With r2SCAN+rVV10 with HSE06 band edges, we obtain for In on Al's site in Ag2InAlSe4 (I-4) (in the growth that favours it most) a formation energy with Fermi level in mid gap of 0.09 eV.

With r2SCAN with HSE06 band edges, we obtain for Cs$_2$C$_2$O$_4$ (P2$_1$/c) (remark: only lower bounds) a p type limit above valence band of 1.51 eV and a n type limit below conduction band of 2.55 eV.

Calculations on a (001) slab of WCaBa$_2$O$_6$ (I4/m) (CaWO$_4$-terminated, with O beneath, from the bulk band edges) with DFT (r2SCAN) yield an electron affinity of 2.38 eV.

With DFT (r2SCAN), we obtain for a (100) slab of InPd$_2$Ho$_2$ (P4/mbm) (In-terminated, with Pd beneath and, on the other side, Pd-terminated, with Ho beneath) a mean surface energy of 1.35 J/m² and a mean tensile surface stress averaged over directions of 0.7 N/m.

With r2SCAN with HSE06 band edges, we obtain for Mg$_{Al}$ in yttrium aluminum garnet (Al$_5$Y$_3$O$_{12}$) (Wyckoff position 16a (0, 0, 0)) a unpaired electrons (charge +1) of 0.00, a unpaired electrons (charge 0) of 1 and a unpaired electrons (charge -1) of 0.00.

Calculations on a (100) slab of Zn$_2$Pd$_2$Sc (C2/m) (Sc-terminated, with Pd beneath) with DFT (r2SCAN) yield a work function of 2.75 eV.

With DFT (r2SCAN), we obtain for Na on Cd's site next to P on Te's site in zinc-blende CdTe (F-43m) (remark: the host may rearrange around Na_Cd–P_Te(0); a lower state of Na_Cd–P_Te(0) may be missing) a transition level above valence band (0/-1) of 0.21 eV.

With r2SCAN with HSE06 band edges, we obtain for Al$_{Sn}$ in SnMg$_2$S$_4$ (Pnma) a unpaired electrons (charge +1) of 0.00, a unpaired electrons (charge 0) of 1 and a unpaired electrons (charge -1) of 0.00.